Calculated properties

Formula  Symmetry  Theory  Result
CaLaPtGe2  C2/m  r2SCAN  mean atoms-in-molecules (AIM) charge on Ca 1.38 e; mean atoms-in-molecules (AIM) charge on La 1.61 e; mean atoms-in-molecules (AIM) charge on Pt -1.37 e; mean atoms-in-molecules (AIM) charge on Ge -0.81 e
tetragonal Ca2Ni4GeSb3  P-4m2, #115  r2SCAN  mean atoms-in-molecules (AIM) charge on Ca 1.41 e; mean atoms-in-molecules (AIM) charge on Ni -0.38 e; mean atoms-in-molecules (AIM) charge on Ge -0.22 e; mean atoms-in-molecules (AIM) charge on Sb -0.35 e